Relaxed structures from a DFT study of the reaction O-H* + GaCl3 → O-GaCl2* + HCl (first ligand exchange) on α-cristobalite SiO2(101) with 4.9 single silanols per nm²

They can include metastable forms, forms that only their symmetry keeps from distorting, and reference structures, such as a clean host or a free molecule. Many lattices were held, and may come from another functional. Learned potentials proposed many of the starting structures, and made any amorphous part.

A slab (2 Cl, 1 Ga, 15 H, 64 O and 32 Si atoms), relaxed in r2SCAN+rVV10 with the first 40 atoms held:
114
Lattice="12.8567 0 0 -2.0524 12.6918 0 0 0 25" pbc="T T F"
H 7.08 2.814 6
H 3.353 5.987 6
H -0.375 9.16 6
H 8.755 12.333 6
H 1.73 0.184 6.474
H 10.859 3.357 6.474
H 7.132 6.53 6.474
H 3.405 9.703 6.474
O 5.86 1.102 7.332
O 2.133 4.275 7.332
O 11.262 7.448 7.332
O 7.535 10.621 7.332
Si 6.589 2.542 7.355
Si 2.862 5.715 7.355
Si -0.866 8.888 7.355
Si 8.264 12.061 7.355
Si 2.254 0.295 7.843
O 9.267 0.518 7.774
Si 11.383 3.467 7.843
O 5.539 3.691 7.774
Si 7.656 6.64 7.843
O 1.812 6.864 7.774
Si 3.929 9.813 7.843
O 10.941 10.037 7.774
O 0 2.816 7.898
O 9.129 5.989 7.898
O 5.402 9.162 7.898
O 1.675 12.335 7.898
Si 5.232 0.017 8.345
O 2.383 1.84 8.29
Si 1.505 3.19 8.345
O 11.512 5.013 8.29
Si 10.634 6.363 8.345
O 7.785 8.186 8.29
Si 6.907 9.536 8.345
O 4.058 11.358 8.29
O 7.806 2.577 8.414
O 4.078 5.75 8.414
O 0.351 8.923 8.414
O 9.481 12.096 8.414
Si 10.775 11.239 8.849
Si 9.106 1.717 8.856
O 10.406 2.676 8.863
Si 5.378 4.893 8.853
O 6.68 5.85 8.868
Si 1.655 8.067 8.857
O 2.957 9.022 8.866
O -0.773 12.188 8.866
O 5.267 0.638 9.834
O 1.53 3.834 9.823
O 10.619 6.998 9.832
O 6.956 10.19 9.808
O 8.919 1.127 10.346
O 10.531 10.671 10.341
O 5.165 4.344 10.359
O 1.502 7.507 10.37
O 0.052 2.185 11.231
O 5.459 8.558 11.222
Si 6.253 9.985 11.23
Si 4.595 0.419 11.282
Si 0.85 3.596 11.264
O 9.189 5.355 11.308
Si 9.971 6.771 11.293
O 1.672 11.742 11.252
O 5.221 11.182 11.504
O 3.619 1.671 11.584
O -0.15 4.821 11.591
O 8.95 7.982 11.639
Si 9.376 1.342 11.888
Si 5.646 4.537 11.893
Si 1.915 7.753 11.919
Si 11.034 10.888 11.863
O -0.365 10.229 12.04
O 10.857 0.745 12.14
O 7.107 3.915 12.119
O 9.485 2.911 12.245
O 3.405 7.19 12.245
O -1.667 12.452 12.238
O 5.77 6.12 12.266
Si 4.966 7.5 12.332
O 2.019 9.323 12.282
O 5.732 0.381 12.431
Si 12.401 1.136 12.369
O 2.007 3.605 12.395
Si 8.652 4.283 12.412
O 11.156 6.805 12.391
O 7.399 9.994 12.366
Si 1.15 10.684 12.362
Si 8.722 9.136 12.749
O 8.325 0.553 12.824
Si 3.34 2.757 12.751
Si -0.39 5.93 12.752
O 0.875 6.942 12.845
O 9.985 10.136 12.845
Si 5.021 12.214 12.755
O 4.581 3.796 12.855
O -0.217 1.819 13.83
O 5.386 8.209 13.817
O 1.305 11.407 13.81
O 8.78 4.887 13.905
H 6.327 8.033 14.053
O 8.381 8.372 14.148
O 4.856 11.376 14.103
H 0.689 1.775 14.169
O 3.002 2 14.151
H 9.657 5.1 14.244
O -0.716 5.202 14.166
H 3.372 1.117 14.278
H -0.418 4.293 14.289
H 1.694 10.871 14.518
H 8.26 8.896 14.952
Ga 4.848 9.816 14.968
Cl 2.89 9.216 15.614
Cl 6.453 9.649 16.39

A slab (2 Cl, 1 Ga, 15 H, 64 O and 32 Si atoms), relaxed in r2SCAN+rVV10 with the first 40 atoms held:
114
Lattice="12.8567 0 0 -2.0524 12.6918 0 0 0 25" pbc="T T F"
H 7.08 2.814 6
H 3.353 5.987 6
H -0.375 9.16 6
H 8.755 12.333 6
H 1.73 0.184 6.474
H 10.859 3.357 6.474
H 7.132 6.53 6.474
H 3.405 9.703 6.474
O 5.86 1.102 7.332
O 2.133 4.275 7.332
O 11.262 7.448 7.332
O 7.535 10.621 7.332
Si 6.589 2.542 7.355
Si 2.862 5.715 7.355
Si -0.866 8.888 7.355
Si 8.264 12.061 7.355
Si 2.254 0.295 7.843
O 9.267 0.518 7.774
Si 11.383 3.467 7.843
O 5.539 3.691 7.774
Si 7.656 6.64 7.843
O 1.812 6.864 7.774
Si 3.929 9.813 7.843
O 10.941 10.037 7.774
O 0 2.816 7.898
O 9.129 5.989 7.898
O 5.402 9.162 7.898
O 1.675 12.335 7.898
Si 5.232 0.017 8.345
O 2.383 1.84 8.29
Si 1.505 3.19 8.345
O 11.512 5.013 8.29
Si 10.634 6.363 8.345
O 7.785 8.186 8.29
Si 6.907 9.536 8.345
O 4.058 11.358 8.29
O 7.806 2.577 8.414
O 4.078 5.75 8.414
O 0.351 8.923 8.414
O 9.481 12.096 8.414
Si 1.645 8.064 8.847
Si 9.106 1.719 8.856
O 10.409 2.674 8.867
Si 5.378 4.896 8.859
O 6.683 5.847 8.865
O 2.955 9.014 8.868
Si 10.783 11.238 8.853
O -0.774 12.197 8.863
O 5.234 0.649 9.836
O 1.529 3.838 9.818
O 10.643 7.005 9.824
O 6.984 10.157 9.828
O 1.394 7.474 10.327
O 10.608 10.657 10.348
O 8.913 1.15 10.363
O 5.181 4.372 10.377
O 0.065 2.161 11.215
O 9.225 5.316 11.247
O 5.509 8.468 11.204
O 1.733 11.665 11.243
Si 4.559 0.391 11.279
Si 0.848 3.58 11.252
Si 9.987 6.75 11.272
Si 6.315 9.871 11.258
O 5.273 11.084 11.539
O -0.177 4.781 11.584
O 8.957 7.944 11.624
O 3.58 1.607 11.669
Si 1.898 7.664 11.85
Si 9.398 1.346 11.9
Si 5.644 4.562 11.921
Si 11.084 10.87 11.884
O 3.374 7.021 12.001
O 10.873 0.753 12.145
O 7.12 3.958 12.143
O -0.311 10.241 12.143
O 2.059 9.223 12.235
O -1.652 12.441 12.245
O 9.461 2.9 12.316
Si 4.881 7.485 12.33
O 5.755 0.368 12.391
Si 12.428 1.125 12.37
O 2.007 3.601 12.376
Si 8.67 4.308 12.397
O 5.735 6.116 12.379
O 11.157 6.779 12.386
O 7.421 9.89 12.431
Si 1.241 10.615 12.397
Si -0.398 5.893 12.746
Si 5.04 12.216 12.65
O 8.355 0.499 12.83
Si 3.325 2.761 12.789
O 0.886 6.877 12.834
Si 8.783 9.065 12.793
O 10.007 10.118 12.818
O 4.605 3.747 12.853
O 4.987 8.376 13.7
O -0.192 1.822 13.822
O 8.869 5.015 13.85
O 1.554 11.269 13.825
H 5.043 10.418 14.045
O 4.69 11.336 14.051
H 0.707 1.757 14.183
O 2.929 2.135 14.227
H 9.775 5.043 14.193
O -0.754 5.162 14.154
O 8.665 8.385 14.25
H -0.393 4.28 14.308
H 8.462 7.445 14.297
H 4.453 8.155 14.474
H 3.569 1.619 14.742
Ga 2.903 11.307 15.007
Cl 5.022 0.492 16.046
Cl 3.177 9.494 16.129
